Within RPBE on rescaled r2SCAN geometries (VASP), Au_Al at the (111) intrinsic stacking fault in Al (space group Fm-3m) (ΔE = E(site) − E(bulk site)) (remark: not checked against measurements) is found to have a site energy (1.2 Å from the fault's middle, in hexagonal stacking) of 0.010 eV, a site energy (3.5 Å from the fault's middle, in cubic stacking) of 0.053 eV and a site energy (5.8 Å from the fault's middle, in cubic stacking) of -0.039 eV.

Within HISS, a dangling bond of N3≡Ga• type near the GaN(1-100)/SiO₂ interface (0.7 Å into the GaN from interface 2, total charge 0, reaction: Ga• + H2 → Ga-H + H) (remark: one path at one site in one model; not checked against measurements) is found to have an energy of the initial state relative to the neutral dangling bond alone and H2 in the gas of 0.10 eV, an energy of the final state relative to the neutral dangling bond alone and H2 in the gas of 1.18 eV and a reaction energy from separated reactants to separated products of 1.10 eV.